Q: What does HISS give for TaYN2O (010) (Pmc2_1, no. 26) (10.9 Å thick layer)?
A: The CBM depth below vacuum is 2.48 eV.

Q: What does HSE06 give for the (010) surface of Ga2Al3As3Sb2 (Imm2) (8.3 Å film)?
A: The CBM depth below vacuum is 3.90 eV.

Q: What does HISS give for the (110) surface of K3NbO2S2 (Fmm2) (10.3 Å film)?
A: The CBM depth below vacuum is 2.29 eV.

Task: estimate the r2SCAN+D3(BJ)-ATM result for a two-dimensional structure of As2Se3.
Answer: CBM depth below vacuum 4.52 eV